* gas-phase dissociative ionization e⁻ + ZrCpH → ZrH + Cp⁺ + 2 e⁻: ωB97M-V//ωB97X-D3(BJ) (remark: not checked against measurements; a ground state's spin is unsure) thermochemical onset at 0 K 13.05 eV
* gas-phase ion-pair formation e⁻ + SiMe3F → SiMe2F⁺ + CH3⁻ + e⁻: CCSD(T)//ωB97X-D3(BJ) (remark: not checked against measurements) thermochemical onset at 0 K 10.77 eV
* gas-phase dissociative ionization e⁻ + Hf(NMe2)2(OMe) → Hf(NMe2)2⁺ + OCH3 + 2 e⁻: ωB97M-V//ωB97X-D3(BJ) (remark: not checked against measurements) thermochemical onset at 0 K 10.70 eV
* the gas-phase dissociative ionization e⁻ + Hf(NCO) → Hf⁺ + NCO + 2 e⁻: CCSD(T)//ωB97X-D3(BJ) (remark: not checked against measurements; an atom's spin-orbit lowering may be too small) thermochemical onset at 0 K 11.75 eV
* dissociative attachment process e + Zr(O)H2 → O + ZrH2⁻ in the gas phase: r2SCAN-D4//ωB97X-D3(BJ) (remark: not checked against measurements) thermochemical onset at 0 K 7.22 eV
* the gas-phase ion-pair formation e⁻ + CI4 → CI3⁺ + I⁻ + e⁻: CCSD(T)//ωB97X-D3(BJ) (remark: not checked against measurements) thermochemical onset at 0 K 6.07 eV
* gas-phase dissociative ionization e⁻ + BMe2Et → BMeEt⁺ + CH3 + 2 e⁻: r2SCAN-D4//ωB97X-D3(BJ) (remark: not checked against measurements) thermochemical onset at 0 K 10.10 eV
* gas-phase dissociative ionization e⁻ + GaMe2(nBu) → GaMe2 + nBu⁺ (rearranged) + 2 e⁻: PBE0-D3(BJ)//ωB97X-D3(BJ) (remark: not checked against measurements) thermochemical onset at 0 K 9.97 eV
* OH⁻ formation from gaseous ZrCl(OH)3 by electron-induced ion-pair dissociation, leaving ZrCl(OH)2⁺: ωB97M-V//ωB97X-D3(BJ) (remark: not checked against measurements) thermochemical onset at 0 K 10.55 eV
* gas-phase ion-pair formation e⁻ + RhCp(C4H6) → RhCp⁻ + 1,3-C4H6⁺ + e⁻, ligand: butadiene: PBE0-D3(BJ)//ωB97X-D3(BJ) (remark: not checked against measurements) thermochemical onset at 0 K 11.34 eV
* gas-phase dissociative electron attachment e⁻ + GaMeI → GaMe + I⁻: CCSD(T)//ωB97X-D3(BJ) (remark: not checked against measurements) thermochemical onset at 0 K -1.33 eV
* gas-phase ion-pair formation e⁻ + W(NMe2) → W⁺ + NMe2⁻ + e⁻: PBE0-D3(BJ)//ωB97X-D3(BJ) (remark: not checked against measurements) thermochemical onset at 0 K 10.55 eV
* gas-phase dissociative ionization e⁻ + AlH(NMe2)2 → Al(NMe2)2⁺ + H + 2 e⁻: PBE0-D3(BJ)//ωB97X-D3(BJ) (remark: not checked against measurements) thermochemical onset at 0 K 9.87 eV
* the gas-phase dissociative electron attachment e⁻ + Mo(CO)4(SMe2) → Mo(CO)3(SMe2)⁻ + CO: ωB97M-V//ωB97X-D3(BJ) (remark: not checked against measurements) thermochemical onset at 0 K 0.68 eV
* gas-phase dissociative ionization e⁻ + MoCl(PMe3)2 → Mo(PMe3)2⁺ + Cl + 2 e⁻: PBE0-D3(BJ)//ωB97X-D3(BJ) (remark: not checked against measurements) thermochemical onset at 0 K 8.82 eV
* gas-phase ion-pair formation e⁻ + YCp → Y⁺ + Cp⁻ + e⁻: ωB97M-V//ωB97X-D3(BJ) (remark: not checked against measurements; a ground state's spin is unsure; spin-contaminated) thermochemical onset at 0 K 8.44 eV
* the gas-phase dissociative ionization e⁻ + nPrCHO → CH3CH2CH2CO + H⁺ + 2 e⁻, parent molecule: butanal: r2SCAN-D4//ωB97X-D3(BJ) thermochemical onset at 0 K 17.21 eV
* the gas-phase dissociative ionization e⁻ + RuH2F2 → RuH2F⁺ (rearranged) + F + 2 e⁻: B2GP-PLYP-D3(BJ)//ωB97X-D3(BJ) (remark: not checked against measurements) thermochemical onset at 0 K 13.05 eV
* the gas-phase dissociative ionization e⁻ + NbOF3 → NbOF2⁺ + F + 2 e⁻: r2SCAN-D4//ωB97X-D3(BJ) (remark: not checked against measurements) thermochemical onset at 0 K 15.03 eV
* gas-phase dissociative electron attachment e⁻ + Zr(MeCp)2Me(OMe) → Zr(MeCp)2(OMe) + CH3⁻: PBE0-D3(BJ)//ωB97X-D3(BJ) (remark: not checked against measurements) thermochemical onset at 0 K 2.48 eV
* electron-impact ion-pair formation from gas-phase TaF2(NH2) giving TaF(NH2)⁺ and F⁻: CCSD(T)//ωB97X-D3(BJ) (remark: not checked against measurements; a ground state's spin is unsure) thermochemical onset at 0 K 10.54 eV
* Ti–Br bond scission on electron attachment to gas-phase TiBr giving Ti⁻ and neutral Br: r2SCAN-D4//ωB97X-D3(BJ) (remark: not checked against measurements; includes a large, rough spin-orbit shift) thermochemical onset at 0 K 3.70 eV
* the gas-phase dissociative ionization e⁻ + SOBr → SO + Br⁺ + 2 e⁻: ωB97M-V//ωB97X-D3(BJ) (remark: not checked against measurements) thermochemical onset at 0 K 13.44 eV
* gas-phase dissociative ionization e⁻ + MoCpMe2 → MoMe2 + Cp⁺ + 2 e⁻: ωB97M-V//ωB97X-D3(BJ) (remark: not checked against measurements; a ground state's spin is unsure) thermochemical onset at 0 K 11.66 eV